With PBEsol, we obtain for monoclinic NbNiSi2Ta (No. 8) a polycrystalline shear wave velocity of 3.837 km s⁻¹ and a Debye temperature from elastic constants of 527.1 K.
With r2SCAN, we obtain for monoclinic Cd2K2SSeTe (No. 8) a crystallographic density D_x of 4.050 g/cm^3, an average distance from each atom to its closest neighbor of 2.761 Å, a lattice parameter a of 14.57 Å, a b of 4.455 Å, a unit cell dimension c of 8.096 Å and an angle between the a and c axes of the conventional cell of 122.3 °.